Compound; Symmetry; Functional; Remark; Formation enthalpy [eV atom⁻¹]
SrAl2NbO6; I-42m; SevenNet-l3i5 (machine-learned potential); -; -2.64
GeSO3; P2_1/m; PBEsol; -; -1.18
ReSTe; R3m; rVV10; -; -0.01
AsTe3; R3m; PET-OMat-S (machine-learned potential); -; 0.11
CdZn5O6; P3m1; PBEsol; -; -1.37
Ge3Hf3N8; P-6; MACE-MPA-0 (machine-learned potential); -; -0.77
LiBaMn2F11; I4/mcm; PBE+U; -; -2.93
FeCo2Ni; P4/mmm; SCAN; doubtful: it includes the strain energy of another functional's geometry; -0.10
Ho2Zr7Co2Ge4; P4/mbm; PBE; -; -0.59
Nb2Ni3Si Laves phase; -; PBE; -; -0.46
Ti3C2 MXene; P6_3/mmc; r2SCAN; -; -0.87
Sc3YBN5; R3m; r2SCAN; -; -1.28